First-principles data

Al(CH3)3 adsorbed on Ru(0001) precovered with 9.8 O per nm², 1.02 nm² cell / rev-vdW-DF2 (remark: an adsorbed state may be short-lived) / net charge of the adsorbed species by Bader analysis 0.66 e / adsorption-induced work function shift Δφ -0.92 eV / highest harmonic wavenumber of the adsorbate 3031 1/cm
Ir(CH2CHCHCH2)Cp adsorbed on Ir(111) precovered with 5.6 CO per nm², 1.61 nm² cell / rev-vdW-DF2 / net charge of the adsorbed species by Bader analysis 0.44 e / adsorption-induced work function shift Δφ -1.28 eV / highest harmonic wavenumber of the adsorbate 3159 1/cm
cubic InAl3As4 in P-43m, aluminum-site calcium (Ca_Al), an ordered alloy, in the growth that favours it most, with chemical potentials relative to the elements of -2.56 eV for Ca and -1.21 eV for Al / r2SCAN with HSE06 band edges + a polaron self-interaction correction (remark: not converged with the cell's size; not checked against measurements) / defect formation energy of the 0 charge state for EF at the valence band edge 2.15 eV
amorphous Ga-Zn oxide (Ga:Zn = 5:1), O atom (bonded to 3 Ga and 1 Zn; 3.03 Å from the defect) at interstitial H (charge -1; as a hydroxyl; nearest metals Ga at 2.4 Å, Ga at 2.6 Å, Zn at 2.7 Å, Ga at 3.0 Å and Ga at 3.2 Å) / HSE06 on r2SCAN geometries (remark: such values missed their lab check; a learned potential made the glass; metals trap two of the electrons; includes a lasting rearrangement of the glass) / ¹⁷O quadrupole coupling C_Q (eQV_zz/h) -3.56 MHz